Computed values

| compound | space group | theory | bulk modulus B_0 [GPa] |
|---|---|---|---|
| AsAu₂CuTe₄ | I4̄2m | r²SCAN+rVV10 | 60 |